First-principles data

compound & symmetry & method & remark & formation energy [eV per atom] & measured \\
\hline
Zr5Nb2N7 & #12 & DFT (r2SCAN) & - & -1.7 & - \\
Ba2HfZrO6 & P4/mmm & r2SCAN+rVV10 & doubtful: it includes the strain energy of another functional's geometry & -3.7 & - \\
AlLuO3 & #156 & DFT-PBE & doubtful: it includes the strain energy of another functional's geometry & -3.0 & - \\
LiCaP & P-62m & DFT (LDA) & - & -1.1 & - \\
Al4PAs3 & #115 & DFT-PBEsol & - & -0.5 & - \\
titanium nitride & - & RPBE & - & -1.5 & formation enthalpy -337.86 kJ/mol, or -1.7508 eV/atom (298 K) \\
Hf2ZrMoO8 & #38 & DFT (LDA) & doubtful: it includes the strain energy of another functional's geometry & -3.3 & - \\
In3Cu5O4 & #12 & MACE-MPA-0 (machine-learned potential) & - & -0.5 & - \\
SnSi4C5 & #119 & PET-MAD-S 1.6 (machine-learned potential) & - & 0.0 & - \\
Bi2InSbTe6 & #160 & DFT (LDA) & - & -0.2 & - \\
Hf3Ti6Cr4Ni & #194 & DFT-PBE & - & -0.1 & - \\
KLaSn2O6 & I-42m & DFT (r2SCAN) & - & -2.4 & - \\